YLaSiGeO7 [P1], +1.2% biaxial strain in the (010) plane by DFT-r2SCAN -> calculated E_gap 5.0 eV
Hg2H [P-3m1] by DFT-r2SCAN -> calculated E_gap 0.0 eV
CoMn2O3 [P-3m1] by DFT-HSE06 -> calculated E_gap 2.9 eV
W3NbO8, freestanding sheet by DFT-PBEsol -> calculated E_gap 0.0 eV